Computed values

[vdW-DF3-opt1] CoAl2Si2 (space group C2/m), (010) surface, 7.3 Å film: work function Φ = 4.8 eV
[r2SCAN+D4] tetragonal ordered CdSe₀.₅Te₀.₅ (100) surface (space group P4/nmm), d_slab = 6.2 Å: work function Φ = 4.9 eV
[r2SCAN+SOC] trigonal Pd₂Cu₇ (112̄0) surface (space group P3̄1m), d_slab = 9.0 Å: work function Φ = 4.7 eV
[GGA-PBEsol] tetragonal MgPt₅Ag₂ (100) surface (space group I4/mmm), d_slab = 5.9 Å: work function Φ = 5.1 eV
[BEEF-vdW] Co₃PtNi₂, (100) film, ~11 Å thick, indexed on the ordered crystal's axes: work function Φ = 4.7 eV
[r²SCAN] orthorhombic Ni₃CuAl₂ (100) surface (space group Cmmm), d_slab = 3.5 Å: work function Φ = 4.5 eV
[GGA-PBEsol] YGa3 (space group Pm-3m), (111) surface, 12.2 Å film: work function Φ = 4.0 eV
[HSEsol+SOC] IrRh3 (space group Pmmm), (110) surface, 6.6 Å film: work function Φ = 5.2 eV